Calculated properties

Within RPBE ΔSCF on r2SCAN+rVV10 geometries, a surface Co atom (bonded to 9 Co, and to 2 C of the adsorbate; 0.1 Å above the adsorbate-free surface's top heavy atom; one of 3 alike) beside intact adsorbed thiophene on pristine Co(0001) (θ = 1.19 nm⁻²) (remark: its lab check passed, but had no case like this; at best metastable, as a reacted form is lower; about the mean of a spin-split line) is found to have a core-level Co 2p3/2 binding-energy shift (relative to the substrate's own line) of -0.06 eV.